{"compound": "gaseous IrCl4", "method": "PBE0-D3(BJ)", "remark": "a ground state's spin is unsure", "energy of the doublet relative to the quartet [kJ/mol]": 28.3}
{"compound": "amorphous Si3N4 with 4.3 NH2 and 4.3 NH per nm²", "system": "reaction Ru(tmm)(CO)3 → Ru(tmm)(CO)2* + CO (Ru(tmm)(CO)3 = tricarbonyl(trimethylenemethane)ruthenium) at a full inhibitor layer of HCOOH (bound by HCOOH + NH2* → CHO2* + NH3; 4.3 per nm²), less one molecule per cell,, 1.16 nm² cell, gas at 10 Pa", "method": "transition-state theory on r2SCAN+rVV10", "remark": "not checked against measurements; an unconfirmed saddle; its edge-sharing tetrahedra may be unusually reactive; one patch of a glass that a learned potential made; the slab has a lower form; with estimated vibrations", "log10 of the pre-exponential factor for the reaction from the adsorbed state in s⁻¹ at 250 °C": 13.5, "log10 of the rate constant from the adsorbed state in s⁻¹ at 250 °C": -2.8}
{"compound": "N-doped amorphous In-Zn-O (one N_O, In:Zn = 5:1)", "system": "O site, d(In–O) = 2.09, 2.14, 2.19 Å in the defect-free cell", "method": "r²SCAN", "remark": "a learned potential made the glass; not checked against measurements, and a related check on crystals missed; a single hole may be bound too weakly; one site in one model", "effective U of the defect [eV]": -0.08}
{"compound": "gas-phase ion-pair dissociation e⁻ + SnF4(CO) → SnF3(CO)⁺ + F⁻ + e⁻", "method": "ωB97M-V//ωB97X-D3(BJ)", "remark": "not checked against measurements", "thermodynamic energy threshold E_thr at 0 K [eV]": 10.16}
{"compound": "gas-phase reaction Si(NMe2) → Si + NMe2", "method": "r2SCAN-D4//PBE0-D3(BJ)", "remark": "not checked against measurements", "bond dissociation enthalpy at 298 K [kJ/mol]": 372.3}
{"compound": "ScAl", "space_group": "Pm-3m", "system": "O trapped at a vacancy of Sc, O next to 2 Al and 3 Sc", "method": "PBEsol on rescaled r2SCAN geometries", "remark": "not checked against measurements; a site further from the vacancy may bind it more", "ZPE-uncorrected E_bind(O_i–vacancy) with attraction taken as positive [eV]": -0.08, "zero-point-corrected vacancy binding energy E_bind of interstitial O (ZPE from r2SCAN, positive when binding is favorable) [eV]": -0.08}
{"compound": "low-density a-InGaZnO4 model with ρ = 5.24 g·cm⁻³", "system": "In atom (neighbours O at 2.12, 2.13, 2.14, 2.17 and 2.20 Å; nearest metal In at 3.23 Å; 3.73 Å from the defect) at an O vacancy (charge +1; the missing O was bonded to 2 Ga and 1 Zn; nearest metals Ga at 1.8 Å, Zn at 2.1 Å, Ga at 2.5 Å, In at 3.4 Å and In at 3.7 Å)", "method": "HSE06 on r2SCAN geometries", "remark": "a learned potential made the glass; this form is never the stable one in HSE06", "s-projected atomic spin population (PAW sphere) [electrons]": 0.002, "p component of the local spin magnetization in the PAW sphere [electrons]": 0.000, "l = 2 spin population in the atom's PAW augmentation sphere [electrons]": 0.000}
{"compound": "a-In–Ga–Zn–O with cation ratio In:Ga:Zn = 3:1:1", "system": "O atom (neighbours Ga at 1.90 Å (which has 4 O), In at 2.22 Å (6 O), In at 2.32 Å (6 O)), non-defective cell, melt-quench realization 4, spectrum broadened by 1 eV, photon energies calibrated using the experimental ZnO peak", "method": "r2SCAN with half a core hole", "remark": "such values missed their lab check; a learned potential made the glass", "X-ray absorption onset E_onset at the O K edge (0.25 Mb criterion) [eV]": 531.53, "O K-edge absorption centroid position in the 528–548 eV window [eV]": 538.28, "location of the 1st of 3 maxima in the O K-edge absorption cross-section [eV]": 533.8, "absorption peak position E_peak at the O K edge (peak 2 of 3) [eV]": 537.4, "O K-edge XAS peak energy E_peak (3rd of 3) [eV]": 543.2}